First-principles data

compound & symmetry & system & theory & remark & ω$_{max}$(Γ) [cm-1] \\
\hline
YPb$_2$ & No. 63 & -0.75% (100) biaxial strain & r2SCAN & without LO-TO splitting & 152 \\